Task: estimate the PBE result for ordered Ta0.5Nb0.5N (space group Pmma) (uniaxial [010] strain of +1%).
Answer: density of states within about 0.2 eV of the Fermi level 0.187 states/eV per atom, energy relative to the unstrained cell 1.556 meV/atom and uniaxial stress, positive in tension 5.118 GPa

Q: What does PW91 give for 3R-calcium disilicide (space group R-3m) ((0001) plane strained biaxially by +1.2%)?
A: The density of states within about 0.2 eV of the Fermi level is 0.234 states/eV per atom and the mean Fermi velocity is 4.044 10⁵ m/s.

Task: estimate the PBE result for Al2RhRu (space group P4/mmm) (uniaxial [110] strain of +2%).
Answer: density of states within about 0.2 eV of the Fermi level 0.452 states/eV per atom, mean Fermi velocity 4.983 10⁵ m/s, energy relative to the unstrained cell 4.772 meV/atom and uniaxial stress, positive in tension 5.597 GPa

Q: What does PW91 give for ordered Sn0.5Si1.5GeC (space group P3m1)?
A: The density of states within about 0.2 eV of the Fermi level is 0.200 states/eV per atom.

Task: estimate the PW91+SOC result for barium disilicide (space group P6/mmm) (external pressure of 1 GPa).
Answer: density of states within about 0.2 eV of the Fermi level 0.575 states/eV per atom

Task: estimate the PBE result for hexagonal close-packed iridium.
Answer: density of states within about 0.2 eV of the Fermi level 1.222 states/eV per atom and mean Fermi velocity 5.265 10⁵ m/s

Task: estimate the PBE result for LaAgO3 (space group Pm-3m) (at 15 GPa).
Answer: density of states within about 0.2 eV of the Fermi level 0.166 states/eV per atom

Task: estimate the LAK result for VCoO4 (space group Cmmm).
Answer: density of states within about 0.2 eV of the Fermi level 0.285 states/eV per atom